Simulation summary

## YMnF$_5$ (space group C2/c)
r²SCAN+U results
average phonon frequency of the Y atoms: 196 cm-1
average phonon frequency of the Mn atoms: 210 cm-1
average phonon frequency of the F atoms: 256 cm-1

## Al7BN8 (space group Cm)
r2SCAN results
average phonon frequency of the Al atoms: 446 cm-1
average phonon frequency of the B atoms: 586 cm-1
average phonon frequency of the N atoms: 632 cm-1